r²SCAN run on non-crystalline InGaZnO₄ formed by cooling at 3 kelvin per picosecond, O atom (neighbours Zn at 2.00 Å (which has 4 O), In at 2.24 Å (6 O), In at 2.25 Å (6 O), In at 2.26 Å (6 O); 2.58 Å from the defect) at interstitial H (charge 0; as H on metal; nearest metals Zn at 1.8 Å, Zn at 1.9 Å, In at 2.5 Å, Ga at 2.8 Å and Zn at 3.4 Å) (remark: a learned potential made the glass; the structure isn't a minimum in HSE06; this form is never the stable one in HSE06) finished: Fermi contact coupling A_iso of ¹⁷O = -24.0 MHz, ¹⁷O hyperfine coupling Axx (smallest-magnitude principal value) = -8.0 MHz, intermediate-magnitude principal value of the ¹⁷O hyperfine tensor = -8.3 MHz, ¹⁷O hyperfine coupling Azz (largest-magnitude principal value) = -55.6 MHz